DFT results

compound & symmetry & theory & formation energy [eV/atom] \\
\hline
KPuTiO6 & No. 163 & r²SCAN+U & -2.6 \\
SrCu3Sn2 & C2/m & DFT-r2SCAN & -0.2 \\
K3SmTb2S6 & C2/m & r²SCAN+rVV10 & -2.2 \\
Cs2LiEuI6 & No. 225 & r²SCAN+rVV10 & -1.6 \\
Tl2CdCl4 & No. 55 & r²SCAN+rVV10 & -1.3 \\
AgZn5 & No. 189 & DFT-r2SCAN & 0.0 \\
Ti4TaIr5 & P4/mmm & DFT-r2SCAN & -0.9 \\
Tl5YF8 & No. 82 & DFT-r2SCAN & -2.6 \\